DFT results

Within r2SCAN with independent particles and HSE06's gap, at 589 nm, tetragonal Hf2La2O5S2 (space group I4/mmm) is found to have a birefringence at 589 nm (if below the direct band gap) of 0.022 and a refractive index at 589 nm (for photon energies below the direct gap) of 2.25. Within r2SCAN+rVV10 with independent particles and HSE06's gap, at 589 nm, trigonal BaLi2Te2 (space group P-3m1) is found to have a birefringence at 589 nm (if below the direct band gap) of 0.024 and a refractive index at 589 nm (for photon energies below the direct gap) of 2.42. orthorhombic CaHfO3 (space group Pnma) was studied in r2SCAN with independent particles and HSE06's gap, at 589 nm, where its birefringence at 589 nm (if below the direct band gap) equals 0.016 and its refractive index at 589 nm (for photon energies below the direct gap) equals 1.99. Within r2SCAN with independent particles and HSE06's gap, at 589 nm, orthorhombic LaScO3 (space group Pnma) is found to have a birefringence at 589 nm (if below the direct band gap) of 0.037 and a refractive index at 589 nm (for photon energies below the direct gap) of 2.08. Within r2SCAN with independent particles and HSE06's gap, at 589 nm, tetragonal yttrium oxytelluride (Y2O2Te) (space group I4/mmm) is found to have a birefringence at 589 nm (if below the direct band gap) of 0.344 and a refractive index at 589 nm (for photon energies below the direct gap) of 2.68. trigonal V4Al2O9 (space group P-3c1) was studied in r2SCAN with independent particles and HSE06's gap, at 589 nm, where its birefringence at 589 nm (if below the direct band gap) equals 2.094 and its refractive index at 589 nm (for photon energies below the direct gap) equals 3.48. Within r2SCAN with independent particles and G0W0's gap, at 589 nm, Ca3MoO6 (space group R-3) is found to have a birefringence at 589 nm (if below the direct band gap) of 0.028 and a refractive index at 589 nm (for photon energies below the direct gap) of 2.05. Within r2SCAN+U with independent particles and r2SCAN+U's gap, at 589 nm, orthorhombic copper niobate (CuNb2O6) (space group Pbcn) is found to have a birefringence at 589 nm (if below the direct band gap) of 0.105 and a refractive index at 589 nm (for photon energies below the direct gap) of 2.57.